{"compound": "Sb2OS2 (antimony oxysulfide)", "system": "isolated sheet, in-plane uniaxial ε = +4.8%, ⊥ shortest lattice translation, other dimensions kept constant", "method": "DFT (LDA)", "ionization energy [eV]": 5.63}
{"compound": "Al5InTe3Se3", "system": "isolated sheet, +4% in-plane biaxial strain", "method": "DFT (LDA)", "remark": "doubtful", "ionization energy [eV]": 5.43}